DFT results

compound & system & theory & remark & result \\
\hline
Ir in place of one Rh atom 0.8 Å below the Si-terminated MnP-type RhSi(011) surface & axes b < a < c & r²SCAN+rVV10 on rescaled rev-vdW-DF2 geometries & the same calculation in rev-vdW-DF2 missed its lab check on pure metals & substitution energy of Ir for Rh relative to bulk Ir and bulk Rh 0.21 eV; segregation energy relative to the equivalent site 3.3 Å below the surface (negative if this site is favored) 0.01 eV \\
substitutional W impurity at a lattice site 4.4 Å beneath the (10-11) surface of Ru & - & r²SCAN+rVV10 on rescaled rev-vdW-DF2 geometries & the same calculation in rev-vdW-DF2 missed its lab check on pure metals & substitution energy of W for Ru relative to bulk W and bulk Ru -0.21 eV \\
Ir in place of one Pd atom 1.9 Å below the Pd(100) surface & - & RPBE on rescaled rev-vdW-DF2 geometries & the same calculation in rev-vdW-DF2 missed its lab check on pure metals & substitution energy of Ir for Pd relative to bulk Ir and bulk Pd 0.42 eV; segregation energy relative to the equivalent site 3.9 Å below the surface (negative if this site is favored) 0.03 eV \\
Sc substituting for one Mo atom in the first layer of the Mo(100) surface & - & BEEF-vdW on rescaled rev-vdW-DF2 geometries & the same calculation in rev-vdW-DF2 missed its lab check on pure metals; run without spin, though it may be magnetic & substitution energy of Sc for Mo relative to bulk Sc and bulk Mo -1.67 eV; segregation energy relative to the equivalent site 4.6 Å below the surface (negative if this site is favored) -2.02 eV \\
substitutional Ir on the Si site 4.6 Å below the Si/Ti-terminated C54-TiSi2(131) surface & indexed with a < b < c & r²SCAN+rVV10 on rescaled rev-vdW-DF2 geometries & the same calculation in rev-vdW-DF2 missed its lab check on pure metals & substitution energy of Ir for Si relative to bulk Ir and bulk Si 1.03 eV \\
P atom occupying an Cu site in amorphous Cu50Ta50 & mean value over the sites sampled & RPBE on r²SCAN geometries & not checked against measurements; a learned potential made the glass; only 2 sites gave a value & site-substitution energy against elemental bulk P and Cu -1.34 eV \\
Nb atom occupying an Cu site in amorphous Cu50Zr50 & mean value over the sites sampled & r2SCAN & not checked against measurements; a learned potential made the glass & site-substitution energy against elemental bulk Nb and Cu 1.16 eV \\
Ir in place of one Ti atom in the top plane of the Ti(0001) surface & - & r²SCAN+rVV10 on rescaled rev-vdW-DF2 geometries & the same calculation in rev-vdW-DF2 missed its lab check on pure metals; magnetic, but relaxed without spin & substitution energy of Ir for Ti relative to bulk Ir and bulk Ti -1.94 eV; segregation energy relative to the equivalent site 4.5 Å below the surface (negative if this site is favored) -0.39 eV \\